Formula	Case	Theory	Remark	Result
single In interstitial in amorphous SiOₓ, x = 1.5	charge +3, mean over cells' lowest sites	r²SCAN	the glass is a bond-switching model; charge or spin leaves the guest in some cells	net magnetic moment (spin) 0 μB
Si dangling bond (backed by three N) with added H near the interface of SiO2 on Si3N4	2.0 Å into the amorphous Si3N4 from interface 1	HSE	one site in one model	total spin magnetic moment (q = 0) 0.00 μB
near-interface oxygen vacancy in a-SiO2/a-InGaZnO4	0.1 Å into the amorphous SiO2 from interface 2, at a site bonded to 2 In + 1 Si	HSE	one site in one model	total spin magnetic moment (q = +2) 0.00 μB; nearest In–In spacing across the vacancy for q = +2 3.78 Å
Sb adatom on a freestanding h-BN monolayer	-	HSE	such sites, shapes and spins missed their lab check	total spin moment, charge state +1 2 μB; d(Sb–N) to the nearest neighbour at q = +1 2.25 Å; net atomic charge of Sb from Bader analysis, charge state +1 0.70 e; total spin moment, charge state 0 3 μB; total spin moment, charge state -1 2 μB; d(Sb–B) to the nearest neighbour at q = -1 3.67 Å
O vacancy close to the Ge(001)/GeO2 interface	3.5 Å into the amorphous GeO2 from interface 2, at a site bonded to 2 Ge	HSE	one site in one model	total spin magnetic moment (q = +1) 1 μB; nearest Ge–Ge spacing across the vacancy for q = +1 5.15 Å; largest atomic Hirshfeld spin population, on Ge, charge state +1 0.58 μB
Ga on As's site near the interface of pseudomorphic Al0.25Ga0.75As on GaAs(001)	4.9 Å into the Al0.25Ga0.75As from interface 1, at a site bonded to 1 Al + 3 Ga	HSE	one site in one model	total spin magnetic moment (q = +1) 1 μB; shortest interatomic distance from the Ga atom to a bonded neighbor, Ga, charge state +1 2.39 Å; intrinsic atomic orbital charge, Ga atom, q = +1 -0.11 e; largest atomic Hirshfeld spin population, on Ga, charge state +1 0.28 μB
an adatom of C on free-standing monolayer 1T-PtSe2	-	HSE	the same atoms are lower as another defect; such sites, shapes and spins missed their lab check	total spin moment, charge state -1 1 μB; d(C–Se) to the nearest neighbour at q = -1 1.85 Å; h_C above the outer atomic plane (q = -1) 0.36 Å; net atomic charge of C from Bader analysis, charge state -1 -0.68 e
Te substitutional at the Se site of freestanding single-layer 1T-SnSe2	-	HSE	such sites, shapes and spins missed their lab check	total spin moment, charge state 0 0.0 μB; d(Te–Sn) to the nearest neighbour at q = 0 2.89 Å; net atomic charge of Te from Bader analysis, charge state 0 -0.45 e
CO on S's site in free-standing monolayer 2H-MoS2	-	HSE	such sites, shapes and spins missed their lab check	total spin moment, charge state +1 1 μB; total spin moment, charge state 0 2 μB; total spin moment, charge state -1 1 μB; total spin moment, charge state -2 0.0 μB
Ga-site Si in free-standing GaSe single layer	-	HSE	such sites, shapes and spins missed their lab check	total spin moment, charge state -1 0.0 μB; d(Si–Ga) to the nearest neighbour at q = -1 2.37 Å; net atomic charge of Si from Bader analysis, charge state -1 0.62 e
an O vacancy with added 2 F near the interface of amorphous Al2O3 on bixbyite In2O3(001)	7.3 Å into the bixbyite In2O3 from interface 1	HSE	one site in one model	total spin magnetic moment (q = 0) 0.00 μB
undercoordinated Si atom with a dangling bond and bonds to one Ge and two Si near the interface of nitrogen-incorporated SiO2 on Si0.75Ge0.25(110) constrained in plane to the Si lattice	1.0 Å into the Si0.75Ge0.25 from interface 2	HSE	one site in one model	total spin magnetic moment (q = +1) 0.00 μB; shortest interatomic distance from the Si atom to a bonded neighbor, Si, charge state +1 2.31 Å; intrinsic atomic orbital charge, Si atom, q = +1 0.14 e